When a C atom (bonded to 3 H and Si; one of 3 alike) of intact adsorbed SiMe3(OH) on adsorbate-free Ru(0001) (coverage 0.99 per nm²) is calculated with PBEsol ΔSCF on r2SCAN+rVV10 geometries (remark: its lab check passed, but had no case like this), the C 1s BE (vs. EF, one-point calibration to experiment) is 283.92 eV. When the gas-phase oxidative addition Ru(CO)3 + HCl → RuHCl(CO)3 is calculated with ωB97X-D3(BJ), the S(products) − S(reactants) at 298 K and 1 bar is -147.1 J/(mol K) and the vibrational zero-point term in ΔrH is 10.4 kJ mol⁻¹. We ran ωB97M-V//ωB97X-D3(BJ) on gaseous Mo(MeCp)(CO)⁻ (triplet, anion of: carbonyl(methylcyclopentadienyl)molybdenum) (remark: the singlet is spin-contaminated, so the true gap may differ much; a ground state's spin is unsure) and found that its singlet–triplet electronic energy gap (ES − ET) is 0.02 eV. We ran ωB97M-V//ωB97X-D3(BJ) on the gas-phase dissociative ionization e⁻ + MoCl5(SMe2) → MoCl5⁺ + Me2S + 2 e⁻ (remark: not checked against measurements) and found that its minimum energy thermochemically required for the reaction at 0 K is 10.29 eV. We ran DFT-LDA on polar orthorhombic (Pca21) ZrO2 with Ba on 6.25% of the cation sites and W on 6.25% of the cation sites (stress-free, one quasi-random Zr28Ba2W2O64 cell) (remark: linear only in small fields; functionals disagree widely) and found that its ⟨ε^S⟩, static relative permittivity is 30.0, its clamped static relative permittivity along a (long axis) is 24.4, its static dielectric tensor component ε22 at constant strain is 33.4 and its static dielectric tensor component ε33 at fixed strain, with 3 along the polar axis c is 32.2. We ran ωB97M-V//ωB97X-D3(BJ) on loss of Br⁻ from gaseous BaBr⁻ leaving a neutral Ba atom (remark: not checked against measurements) and found that its dissociation energy D_0 is 1.69 eV. We ran r²SCAN on an O atom (bonded to 2 In and 1 Ga; to 3 In without the defect; 3.22 Å from the defect) at an O vacancy holding one H (charge -1; as H on metal; the missing O was bonded to 3 In and 1 Ga; nearest metals In at 2.0 Å, Ga at 2.1 Å, In at 2.5 Å, In at 3.3 Å and In at 3.6 Å) in amorphous oxide of In and Ga in the atomic ratio 3:1 (remark: not checked against measurements; a learned potential made the glass; it may ionize in a larger cell; metals trap two of the electrons, and in HSE06 such forms are almost never as stable as charge +1; includes a lasting rearrangement of the glass; without the cell's charged background, about 0.2 eV higher per unit of positive charge; with the core hole its sign may differ) and found that its O 1s XPS binding energy shift (initial-state approximation) referenced to the mean of all O sites in the defect-free film is -0.28 eV and its O 1s BE shift (initial state only, same atom, defective minus pristine) is -0.14 eV. When the band of the Hf-Cl stretch of Cl bonded to Hf (mixed with the skeletal bend at Hf bonded to three Cl and three O; skeletal bend at Hf bonded to Cl and six O; one mode per cell) at the reacting site before the step O-H* + O-HfCl3* → (O)2HfCl2* + HCl (earlier: HfCl4 binds at O-H and loses Cl as HCl) on HfO2(-111) (monoclinic, hydroxylated, terminal OH 2.3/nm², bridging OH 2.3/nm²) (1.3 nm² cell) is calculated with r2SCAN+rVV10 (remark: less sure, as it couples to atoms that were held), the participation of the named motion in the band is 43 %. We ran transition-state theory on ωB97M-V//r2SCAN+rVV10 on the reaction C2H3O2* + H2O → AcOH + OH* at a full inhibitor layer of acetic acid (bound by AcOH + OH* → C2H3O2* + H2O; 4.5 per nm²) on hydroxylated monoclinic ZrO2(-111) with 4.5 bridging OH nm⁻² (1.33 nm² cell, gas at 10 Pa) (remark: r2SCAN+rVV10 missed its lab check on layers' densities and losses) and found that its −kB d ln k_des/d(1/T) of the gaseous product at 250 °C is 1.02 eV and its log10 k_des (k_des in s⁻¹) for the gaseous product at 250 °C is 8.8. When the reaction [C5H7O2]* + MoO2Cl2 → Cl* + [C5H7O2]MoO2Cl* at a full inhibitor layer of acetylacetone (enol) (bound by Hacac → C5H7O2* + ½ H2; 3.3 per nm²) on clean molybdenum (110) surface (1.54 nm² cell) is calculated with optB88-vdW//r2SCAN+rVV10 (remark: not checked against measurements; an unconfirmed saddle; the adsorbed precursor is ionized, so this holds only at about one per cell), the activation barrier relative to the adsorbed state is 1.53 eV. We ran transition-state theory on r2SCAN+rVV10 on the reaction H* + H* → H2(g) (recombinative desorption) at neighbouring atoms of two dimers in one row (Si-H and Si-H) on otherwise clean Si(001)-2×1, calculated in a cell of four dimers (1.18 nm² cell) (remark: this method missed its lab check on barriers; a bare dimer is flat rather than buckled in some state; a state with two lone dangling bonds may have a lower, spin-polarized form; an unconfirmed saddle) and found that its log10(k/s⁻¹) at 400 °C is -2.3, its log10(k/s⁻¹) at 600 °C is 1.5, its log10(k/s⁻¹) at 800 °C is 4.0 and its log10(k/s⁻¹) at 1000 °C is 5.6. When the gas-phase reaction SnMe4 + NH3 → SnMe3(NH2) + CH4 is calculated with PBE0-D3(BJ) (remark: not checked against measurements; the barrier from the reactants' complex may be much higher), the Δ‡H (one step, 298 K, from separated reactants) is 160.8 kJ mol⁻¹ and the S(TS) − ΣS(separated reactants) at 298 K and 1 bar, one step is -133 J/(mol K). When an inhibitor layer of ethanol (bound by EtOH + OH* → C2H5O* + H2O) on amorphous WO3 with an OH density of 4.1 nm⁻², as a model of native W oxide (1.46 nm² cell) is calculated with ωB97M-V//r2SCAN+rVV10 (remark: r2SCAN+rVV10 missed its lab check on layers' densities and losses; one patch of a glass that a learned potential made; this layer may not form), the incremental reaction energy per molecule from 0 to 0.7 molecules per nm² is -0.39 eV, the incremental reaction energy per molecule from 0.7 to 1.4 molecules per nm² is -0.38 eV, the incremental reaction energy per molecule from 1.4 to 2 molecules per nm² is -0.26 eV and the incremental reaction energy per molecule from 2 to 2.7 molecules per nm² is -0.17 eV. When a Sn-on-Zn substitution in ZnTe is calculated with DD-RSH-CAM, the nearest-neighbor Sn-Zn distance (charge state -2) is 2.65 Å and the off-centre displacement of the Sn atom at charge -2 is 1.18 Å. When polar orthorhombic (Pca21) Hf0.5Zr0.5O2 with Gd on 12.5% of the cation sites and compensating vacancies on 3.12% of the O sites ((001) film at 0% biaxial strain, one quasi-random Hf14Zr14Gd4O62 cell, single domain, axis 1 the long one and 3 along the polarization as counted from fluorite) is calculated with r²SCAN (remark: not checked against measurements), the effective piezoelectric coefficient d33,f of a clamped film along the film normal is -1.76 pm/V. When gaseous Se(OH) is calculated with PBE0-D3(BJ), the Se-O bond distance, center to ligand is 1.774 Å, the q_IAO of the central Se is 0.26 e and the Bader charge of the central Se atom is 0.43 e. When the gas-phase reaction AlEt3(AsH3) → AlEt3 + AsH3 is calculated with PBE0-D3(BJ), the r(Al-As), leaving ligand, reactant geometry is 2.714 Å, the summed Wiberg-Mayer bond order to the departing ligand is 0.43, the reciprocal of the compliance constant of the bond that breaks is 34 N/m, the total Bader charge of the departing ligand in the reactant complex is 0.04 e and the De to unrelaxed fragments is 60 kJ mol⁻¹. When the reaction SbH3(g) → SbH2* + H* (dissociative adsorption) at the two atoms of one dimer (bare Ge and bare Ge) on clean silicon (001) surface with a 2×1 reconstruction (2.36 nm² cell) is calculated with transition-state theory on r2SCAN+rVV10 (remark: this method missed its lab check on barriers; a barrierless path may exist), the lg(r/s⁻¹) per free surface site, gas → TS, 1 Torr, 400 °C is 4.0, the lg(r/s⁻¹) per free surface site, gas → TS, 1 Torr, 600 °C is 3.7, the lg(r/s⁻¹) per free surface site, gas → TS, 1 Torr, 800 °C is 3.5, the lg(r/s⁻¹) per free surface site, gas → TS, 1 Torr, 1000 °C is 3.4, the log10 of the rate coefficient in s⁻¹ for crossing the barrier out of the adsorbed state at 400 °C is 7.9 and the log10 of the rate coefficient in s⁻¹ for crossing the barrier out of the adsorbed state at 600 °C is 9.0. We ran HSE on a C-on-N substitution in AlN (net spin 1 μB at charge 0 and 0 μB at charge -1) (remark: this level is far from its measurements) and found that its ΔQ in the one-dimensional configuration coordinate diagram (0/-1) is 1.13 amu^½ Å and its maximum ionic displacement between the 0 and -1 charge states is 0.10 Å. When an isolated neutral Br–Ta atom pair (lowest electronic state found, relative to the separate atoms) is calculated with scalar-relativistic CCSD(T) (remark: not checked against measurements), the pair interaction energy at an interatomic distance of 0.6 Å is 1581.1 eV, the pair interaction energy at an interatomic distance of 0.7 Å is 878.2 eV, the pair interaction energy at an interatomic distance of 0.8 Å is 521.4 eV, the pair interaction energy at an interatomic distance of 0.9 Å is 322.9 eV and the pair interaction energy at an interatomic distance of 1 Å is 204.5 eV. We ran r2SCAN on HSE06 geometries on an O self-interstitial adjacent to interstitial H in bixbyite In2O3 [Ia-3] (charge 0, spin 1/2, about C1 symmetry, nucleus: In with 6 O at 2.13 to 2.26 Å, 2.5 Å from the atom with the most spin) (remark: this charge is never the stable one; the isotropic part lacks core polarization) and found that its isotropic part of the ¹¹⁵In hyperfine interaction is -102 MHz and its axial component of the ¹¹⁵In hyperfine tensor, (A∥ − a_iso)/2 is -2.26 MHz. We ran transition-state theory on rev-vdW-DF2//r2SCAN+rVV10 on the reaction O-H* + Ru(cymene)(chd) → O-Ru(chd)(cymene·H)* (Ru(cymene)(chd) = (1,3-cyclohexadiene)(p-cymene)ruthenium) at a full inhibitor layer of (dimethylamino)trimethylsilane (bound by SiMe3(NMe2) + H* → SiC3H9* + C2H7N; 2.8 per nm²), less one molecule per cell, on amorphous SiO2 surface with an OH density of 4.1 nm⁻² (1.45 nm² cell, gas at 10 Pa) (remark: not checked against measurements; one patch of a glass that a learned potential made; the product can fall back, so it assumes a further step that takes 1 s; the slab has a lower form; with estimated vibrations) and found that its log10 of the site-normalized net reaction rate in s⁻¹ at 150 °C, with competing channels neglected is -24.2, its log10 of the site-normalized net reaction rate in s⁻¹ at 250 °C, with competing channels neglected is -22.7 and its log10 of the site-normalized net reaction rate in s⁻¹ at 350 °C, with competing channels neglected is -21.7. We ran a collision-limit estimate on ωB97M(2)//PBE0-D3(BJ) on the gas-phase reaction Cd(OEt)2 → Cd(OEt) + OEt (remark: not checked against measurements) and found that its upper-limit estimate of log10(k∞ / s⁻¹) at T = 200 °C is -11.2, its upper-limit estimate of log10(k∞ / s⁻¹) at T = 300 °C is -5.7 and its upper-limit estimate of log10(k∞ / s⁻¹) at T = 400 °C is -1.9. When a Zn atom (bonded to 4 O; 3.19 Å from the defect) at interstitial H (charge -1; as H on metal; nearest metals Zn at 1.7 Å, Zn at 1.7 Å, Zn at 2.6 Å, In at 3.0 Å and Zn at 3.1 Å) in amorphous oxide of In and Zn in the atomic ratio 1:3 is calculated with r²SCAN (remark: such values missed their lab check; a learned potential made the glass; usually not the lowest form at this charge; includes a lasting rearrangement of the glass), the C_Q (e²qQ/h) of ⁶⁷Zn is -15.2 MHz and the EFG asymmetry parameter η is 0.80.